Within GGA-PBEsol, Y on Al's site next to a vacancy of Al in θ-Al2O3 (C2/m) (in the lowest form on its migration path) (remark: a rival form or path lies close; not checked against measurements) is found to have a trace of the relaxation volume tensor for q = -3, EF at the VBM of 11.2 Å^3 and a relaxation volume at charge -3, Fermi level at the bottom of the conduction band of -10.3 Å^3.